Computed values

Formula	System	Theory	Remark	Arsenic 3d5/2 core-electron binding energy shift (ΔCEBE) from the same level in the substrate [eV]
bare (110) face of In<sub>0.5</sub>Ga<sub>0.5</sub>As	surface As atom (bonded to In, and to 2 O of the adsorbate; 0.5 Å above the adsorbate-free surface's top heavy atom) beside reacted O3 (split into O2 (on As and Ga) and O (on As and Ga)), adsorbate coverage of 0.69 per nm²	HSE06 ΔSCF on r2SCAN+rVV10 geometries	its lab check passed, but had no case like this; the alloy is an ordered stand-in; other products may be lower	2.01